* Ca5Sb2Te2 (space group Cmce): HSE06 calculated Eg (direct) 1.25 eV, calculated Eg (with SOC) 1.06 eV, calculated minimum vertical band gap in the presence of SOC 1.06 eV
* strontium orthotellurate (Sr3TeO6) (space group R-3): HSE06 calculated Eg (direct) 5.53 eV, calculated Eg (with SOC) 5.16 eV, calculated minimum vertical band gap in the presence of SOC 5.53 eV